Computed values

Ti8Pd2CoCu (C2/m); DFT-r2SCAN; crystal density: 6.462 g/cm^3; average nearest-neighbor distance ⟨d_NN⟩: 2.665 angstrom; unit-cell parameter a: 8.645 angstrom; b-axis lattice constant: 8.641 angstrom; c: 5.394 angstrom; lattice parameter β (conventional cell): 113.6 deg
MgCdTe2 (I-42d); DFT-HSE06; crystal density: 4.713 g/cm^3; average nearest-neighbor distance ⟨d_NN⟩: 2.809 angstrom; unit-cell parameter a: 6.508 angstrom; c: 13.04 angstrom; average distance between Te and its 4 nearest neighbours: 2.820 angstrom